Simulation summary

According to PET-OMAD-S (machine-learned potential), orthorhombic NbTi2Mo3 (Amm2) has a formation energy of -0.06 eV/atom.
According to GW (G₀W₀@r²SCAN), rhombohedral Ba2AuAs (R-3m) (in the unit cell of Ba2AuP) has a calculated smallest direct gap of 0.967 eV.
At the PBE0 level, LiGaTe2 (P-4m2) shows a calculated band gap of 2.14 eV. As measured, LiGaTe2 (chalcopyrite, I-42d) has a band gap of 2.31 eV.
According to WC, rhombohedral MgGeTe2 (R-3m) has a calculated band gap of 0.30 eV.
At the DFT-PBEsol level, tetragonal FePtNi (I4mm) ((110) in-plane biaxial strain of +2.4%, no out-of-plane cell relaxation) shows a lowest optical phonon at the zone centre (negative if imaginary) of 112.7 cm⁻¹.
According to HSE12, hexagonal Mo2CSi (P6_3/mmc) has a density of states within about 0.2 eV of the Fermi level of 0.410 states/eV per atom.
According to PBEsol+DMFT, orthorhombic LuHf2Ir3Co3In3 (Imm2) (remark: not the ground state) has a largest lasting moment of a d shell in the paramagnet of 0.711 μB, a largest instantaneous moment of a d shell of 1.534 μB and a mass enhancement of the quasiparticles of 2.301.
At the DFT-PBEsol level, Mg2CdZnTe4 (Pmm2) (+3.38% shear strain between [010] and [100]) shows a lowest optical phonon at the zone centre (negative if imaginary) of 33.89 cm⁻¹, a mean electronic relative permittivity of 7.101 and a long-wavelength refractive index (mean over directions) of 2.665.
At the DFT (LDA) level, rhombohedral GaAl6Sb7 (R3m) shows an electron effective mass of 0.09 m_e.
At the DFT-r2SCAN level, tetragonal Zn8Al (I4/mmm) shows a lowest optical phonon at the zone centre (negative if imaginary) of 78.67 cm⁻¹.
According to DFT-PBEsol, tetragonal Mn2As (P4/nmm) (uniaxial strain ∥ [100]: +3%, transverse dimensions constant) (remark: without LO-TO splitting) has a highest zone-center phonon of 318 cm-1.
At the BEEF-vdW level, B8 AlAs (uniaxial strain ∥ [0001]: +2%, transverse dimensions constant) shows a lowest optical phonon at the zone centre (negative if imaginary) of 130.1 cm⁻¹.
According to HSE06+BSE, monoclinic MgLa2TiO6 (C2/m) (uniaxial strain ∥ [001]: +2.4%, transverse dimensions constant) (remark: doubtful) has a binding energy of the lowest direct exciton of 0.776 eV, an energy of the lowest bright exciton of 4.315 eV and a refractive index at 589 nm with excitons of 2.282.
At the r²SCAN+rVV10 level, NaLiZrF6 (P312) (remark: doubtful) shows an electron effective mass of 5.67 m_e.
According to r²SCAN0, cubic Cs2KAlCl6 (Fm-3m) has a calculated smallest direct gap of 7.366 eV.
At the SevenNet-0 (machine-learned potential) level, rhombohedral LiFe2IO6 (R3) (in the unit cell of LiNi2IO6) (remark: without LO-TO splitting) shows a highest zone-center phonon of 639 cm-1.